Simulation summary

Formula & Case & Theory & Remark & Result \\
\hline
the gas-phase ion-pair formation e⁻ + TaCl5(CO) → TaCl5⁻ + CO⁺ + e⁻ & - & ωB97M-V//ωB97X-D3(BJ) & not checked against measurements & thermochemical threshold E$_{th}$(0 K) 11.85 eV \\
NH$_2$/H-terminated Si(100)-(2×1) (one of each per dimer, all NH$_2$ on one side of the row) & etch step (*Si)2(*SiH)Si(NH2) + HF(g) + H2O(g) → (*Si)(*SiH)SiF(NH2) + *SiH + H2O(g) (HF breaking the Si-Si back bond, with H2O as the proton's relay), 1.18 nm² supercell & transition-state theory on HSE06-D3(BJ)//r2SCAN+rVV10 with a ωB97M-V cluster correction & r2SCAN+rVV10 missed its lab check on barriers & log₁₀ of the surface reaction rate constant k (s⁻¹) from the adsorbed state at 25 °C -23.8; log₁₀ of the surface reaction rate constant k (s⁻¹) from the adsorbed state at 250 °C -8.4; log₁₀ of the surface reaction rate constant k (s⁻¹) from the adsorbed state at 600 °C -0.2 \\